Computed values

Formula & Symmetry & Case & Theory & Remark & Result \\
\hline
hydroxylated α-Al$_2$O$_3$(0001) slab carrying 15.3 bridging OH groups per square nanometer of surface & - & C atom (in a molecule with no bond to the surface; bonded to O and 2 C; one of 2 alike) of intact adsorbed acetylacetone (enol), adsorbed at a surface density of 0.73 × 10¹⁴ per cm² & PBEsol ΔSCF on r2SCAN+rVV10 geometries & not checked against measurements; less sure, as electrons probably drifted into a level that the hole pulls down & ΔE$_B$ C 1s vs. gas-phase Hacac C bonded to O and 2 C (C–O 1.25 Å, C–C 1.43–1.50 Å) -1.02 eV \\
amorphous Ga-Zn-O with Ga:Zn = 2:1 & - & O atom (bonded to 3 Zn; 3.44 Å from the defect) at interstitial H (charge -1; as a hydroxyl; nearest metals Ga at 2.3 Å, Zn at 2.5 Å, Ga at 2.7 Å, Zn at 2.8 Å and Ga at 2.9 Å) & HSE06 on r2SCAN geometries & such values missed their lab check; a learned potential made the glass; metals trap two of the electrons & C_Q (e²qQ/h) of ¹⁷O 5.75 MHz \\
BH$_3$* → BH$_2$* + H* on Mo(110) already carrying 10.7 × 10¹⁴ O adatoms/cm² & - & A = 1.12 nm² & RPBE//rev-vdW-DF2 & the layer has a lower arrangement that the search missed; the layer rearranges into a higher form than its reference, and a lower one may exist & transition-state destabilization relative to the clean surface, both energies referenced to the gas (positive = less stable) 0.61 eV \\
hydrogen transfer to the surface (Si$_3$H$_8$* → SiH$_3$SiH$_2$SiH$_2$* + H*) on Si-terminated C54-TiSi$_2$(111) with an initial I adatom density of 5.9 nm⁻² & - & A = 1.36 nm² & rev-vdW-DF2 & not checked against measurements; it may split as it lands; the surface itself rearranges; an adsorbed state may be short-lived; the layer has a lower arrangement that the search missed & reaction energy at infinite separation of the adsorbed species -0.47 eV \\
diamond cubic Si & No. 227 & substitutional nitrogen dopant paired with a substitutional selenium dopant (N$_{Si}$–Se$_{Si}$), charge 0, spin 1/2, about C3v symmetry, nucleus: Si with 4 Si at 2.35 to 2.41 Å, 5.91 Å from the atom with the most spin, mean of 6 alike & HSE & the cell is far too small for this state; sensitive to the k-mesh; the isotropic part lacks core polarization & ²⁹Si principal hyperfine coupling constant (smallest in magnitude) -13.7 MHz; ²⁹Si principal hyperfine coupling constant (intermediate in magnitude) -14.3 MHz; ²⁹Si HF tensor principal value A$_{ii}$ (largest in magnitude) -15.5 MHz \\
amorphous In-Ga oxide (In:Ga = 3:1) & - & O atom (of a hydroxyl; neighbours In at 2.29 Å (which has 6 O), In at 2.40 Å (6 O), In at 2.44 Å (6 O); H at 0.981 Å; 0.98 Å from the defect) at interstitial H (charge +1; as a hydroxyl; nearest metals In at 2.5 Å, In at 2.7 Å, In at 2.9 Å, In at 3.2 Å and In at 3.3 Å) & r²SCAN & such values missed their lab check; a learned potential made the glass & C_Q (e²qQ/h) of ¹⁷O -5.56 MHz; η$_Q$ 0.52 \\
amorphous Si2N2O with 1.7 NH2, 3.4 OH and 3.4 NH per nm² & - & recoil ejection of O from the surface, kick along the outward normal to the O atom, which has 2 O-Si bonds to the surface and lies 2.79 Å below the highest atom, 1.18 nm² cell at 0 K & PBEsol on r2SCAN geometries & not checked against measurements; a learned potential made the glass & neutral O removal energy at frozen geometry 9.73 eV \\
fluorine-terminated m-HfO$_2$(001) with a bridging F density of 7.6 nm⁻² & - & surface Hf atom (bonded to 4 O and 2 F, and to S of the adsorbate; 1.0 Å below the adsorbate-free surface's top heavy atom) beside intact adsorbed EtSH, adsorbed at a surface density of 0.95 × 10¹⁴ per cm² & HSE06 ΔSCF on r2SCAN+rVV10 geometries & its lab check passed, but had no case like this; one of several forms of this termination; the surface is metastable, as it has a lower form; less sure for a transition metal in a compound & Hf 4f7/2 core-level shift with respect to the substrate line -0.02 eV \\